DFT results

Formula; Symmetry; Case; Functional; Remark; Result
nitrided SiO2 on 4H-SiC(11-20); -; model's 25 Si atoms bonded to four O in the amorphous SiO2 in a stack; PBEsol on HSE06 geometries; "atoms' shifts narrowly missed their lab check; one small model of the interface; the frozen core made Si's shifts 12% too large in test molecules; includes this model's interface dipole"; "mean initial-state Si 2p binding-energy shift (relative to the mean line inside the 4H-SiC) 0.99 eV; lowest initial-state Si 2p binding-energy shift (relative to the mean line inside the 4H-SiC) 0.66 eV; highest initial-state Si 2p binding-energy shift (relative to the mean line inside the 4H-SiC) 1.30 eV"
Si(nPr)Cl3 adsorbed on bare θ-TaN(0001), ending in Ta; -; coverage 1.12 per nm², reacted: split into SiC3H7 (on Ta) and 3 × Cl (on Ta), 3 Si-Cl bonds opened; r²SCAN+rVV10; "this method missed its lab check; the surface is metastable, as it has a lower form; other products may be lower"; reactive adsorption energy E_ads vs. gas-phase adsorbate (more negative = stronger binding) -7.58 eV
gas-phase reaction InEt3 + H2S → InEt2(SH) + C2H6; -; -; ωB97M-V//PBE0-D3(BJ); "not checked against measurements; the barrier from the reactants' complex may be much higher"; "enthalpy of activation, ΔH‡, at T = 298 K for a single step, with separated reactants as the zero of enthalpy 31.2 kJ/mol; single-step activation free energy from separated reactants at 298 K and 1 bar 80 kJ/mol; single-step activation free energy from separated reactants at 500 K and 1 bar 113 kJ/mol; single-step activation free energy from separated reactants at 700 K and 1 bar 145 kJ/mol"
C; Fd-3m, #227; substitutional Cl, charge +1, spin 1, about C2v symmetry, nucleus: C with 4 C at 1.48 to 1.56 Å, 1.48 Å from the atom with the most spin, mean of 4 alike; HSE; -; "¹³C Fermi contact term a -9.35 MHz; dipolar part of the ¹³C hyperfine interaction, (A∥ − A_iso)/2 0.49 MHz; spin-up minus spin-down electron count in the atom's Voronoi cell -0.004 electrons; s-orbital spin population in the atom's PAW sphere -0.003 electrons; net p-electron spin within the atom's projector augmented-wave sphere -0.017 electrons"
(100) silicon with a 2×1 dimer reconstruction and every dimer atom singly H-terminated; -; etch step (*Si)2(*SiH)Si(CH3) + HF(g) → (*Si)2SiF(CH3) + *SiH2 (HF breaking the Si-Si dimer bond), simulation cell of 1.18 nm²; rev-vdW-DF2//r²SCAN+rVV10; r2SCAN+rVV10 missed its lab check on barriers; "activation energy Ea with respect to the adsorbed reactant state 1.46 eV; ETS (relative to separated reactants) 1.28 eV; energy barrier for the reverse reaction 2.34 eV"
Ni2Si; Pnma, #62; vacant Ni site, 4c nickel site, first neighbor a silicon atom 2.29 Å away; RPBE + dilute-defect thermodynamics; not checked against measurements; E_f,eff (low T, stoichiometric composition) 0.83 eV
MoH/Mo3Si(110) (Si-terminated); -; -; RPBE//rev-vdW-DF2; the same calculation in rev-vdW-DF2 missed its lab check; ΔE_form with Mo(s) and H2(g) as reference states 0.80 eV
amorphous SiO2; -; one He atom, at one cell's lowest site, centred 3.03 Å from the nearest atom of the undisturbed glass, closest contact He to O 3.04 Å, at rest; r²SCAN+rVV10; a learned potential made the glass; "rigid-host harmonic ω_max of the guest 110 cm⁻¹; 2nd highest harmonic normal-mode frequency of the gas species with the glass network fixed 60 cm⁻¹"
2×1-reconstructed Si0.5Ge0.5(100) surface, one H per dimer atom; -; etch step (*Si)2(*SiH)GeH + H2O(g) → (*Si)(*SiH)GeH(OH) + *SiH (H2O breaking the Ge-Si back bond), site with one Ge atom initially bonded to one H (1.54 Å) and three Si (2.40, 2.41, 2.44 Å), 1.22 nm² surface cell; ωB97M-V//r²SCAN+rVV10 with a CCSD(T) cluster correction; "r2SCAN+rVV10 missed its lab check on barriers; one random arrangement of the alloy"; "energy barrier from the adsorbed state 2.12 eV; ETS relative to the separated reactants 1.88 eV; energy barrier for the back reaction 1.14 eV; overall activation barrier (maximum energy increase from any state to a subsequent one) 2.12 eV"
CoCp(CO)2 adsorbed on bare RuAl(110); -; non-dissociative adsorption, θ = 1.00 nm⁻²; vdW-DF2; the same calculation in r2SCAN+rVV10 missed its lab check; adsorption energy, defined as E(adsorbate/surface) − E(surface) − E(free adsorbate) -1.65 eV
ion-pair production in the gas phase (e + YOBr → YO⁺ + Br⁻ + e); -; -; ωB97M-V//ωB97X-D3(BJ); not checked against measurements; thermochemical threshold at 0 K 6.88 eV
pair of neutral Cu and Cs atoms in vacuum; -; sign convention: + for a positive Cs end, state: lowest found; scalar-relativistic r²SCAN; the basis may hold a barely bound electron too tightly; dipole moment at R = 0.4 Å -0.85 D
InSb-I; -; interstitial Cl atom; HSE06 + a hydrogenic model with r²SCAN's band mass; "an unsure finite-size correction; a lower state may be missing; spin-orbit coupling matters here, and is left out; this method missed its lab check"; "(+/0) thermodynamic transition level above the valence band edge 0.36 eV; donor ionization energy (+/0) 0.00 eV"
gaseous InMe2(Me-amd); -; Me-amd: N,N'-dimethylacetamidinato; PBE0-D3(BJ); -; "electric dipole moment 2.10 D; ε_HOMO -5.78 eV; theoretical HOMO–LUMO gap 5.42 eV; ZPE 529.2 kJ/mol; absolute entropy at 298 K (standard state) 512 J/(mol K); harmonic wavenumber of the strongest infrared band 1607 cm⁻¹"
amorphous In-Ga-Zn-O (In:Ga:Zn = 2:1:1); -; "O atom (bonded to 3 In and 1 Zn; 2.67 Å from the defect) at interstitial H (charge -1; as H on metal; nearest metals Zn at 1.6 Å, In at 1.8 Å, In at 3.2 Å, In at 3.4 Å and Ga at 3.5 Å)"; HSE06 on r²SCAN geometries; "such values missed their lab check; a learned potential made the glass; usually not the lowest form at this charge; includes a lasting rearrangement of the glass"; electric quadrupole coupling constant C_Q of the O-17 nucleus 5.39 MHz
m-ZrO2(-111) fluorinated to 18.0 F per nm²; -; reaction Zr* + 4 F* + 2 CH4(g) → Zr vacancy + ZrF2(CH3)2(g) + 2 HF(g) at a top Zr atom (originally bonded to already come out onto the surface, 6.4 Å from its site, and has 6 F), rebuilt surface, 1.33 nm² simulation cell; r²SCAN+rVV10; "this method missed its lab check on which materials etch; the surface has many rebuilt forms, and lower ones may exist; the surface is metastable, as it has a lower form"; overall reaction energy per removed atom 7.40 eV